DFT results

- the reaction MoF2* + H* → MoF* + HF* on Si-terminated Mo5Si3(110): rev-vdW-DF2 (remark: this method puts whole depositions too far uphill) reaction energy relative to isolated adsorbed species, without coadsorbate interactions 1.03 eV
- HfSiO4 in I41/amd, N on O's site next to Ti on Hf's site, charge 0, spin 1/2, about Cs symmetry, nucleus: O with 1 Si at 1.62 Å and 2 Hf at 2.11 to 2.26 Å, 2.84 Å from the atom with the most spin, mean of 2 alike: r2SCAN on HSE06 geometries (remark: the sign means little, as η is near 1) eQV_zz/h at the ¹⁷O nucleus -2.56 MHz